Simulation summary

We ran PBEsol on GaAl2AsSb2 (P3m1) (remark: doubtful) and found that its lattice thermal conductivity parallel to c (300 K) is 10.87 W/m-K.
We ran r²SCAN on trigonal Sc2GaAl3N6 (P3m1, no. 156) (remark: doubtful) and found that its lattice thermal conductivity parallel to c (300 K) is 8.356 W/m-K.